{"compound": "ilmenite silver bismuthate", "system": "r²SCAN geometry", "method": "r²SCAN + spin-orbit coupling + Boltzmann transport with a constant mean free path", "remark": "the same calculation in r2SCAN missed its lab check; its Fermi surface is small, so slight doping could change this greatly", "apparent charge-carrier density from the modulus of the mean Hall constant at 295 K [×10²² cm⁻³]": 0.124, "Hall mobility per nanometre of carrier mean free path (T = 295 K) [cm2/V·s]": 2.65}
{"compound": "MoZn₇", "space_group": "Fm3̄m, no. 225", "system": "r²SCAN geometry", "method": "r²SCAN + spin-orbit coupling + Boltzmann transport with a constant mean free path", "remark": "the same calculation in r2SCAN missed its lab check", "apparent charge-carrier density from the modulus of the mean Hall constant at 295 K [×10²² cm⁻³]": 2.39, "Hall mobility per nanometre of carrier mean free path (T = 295 K) [cm2/V·s]": 1.59}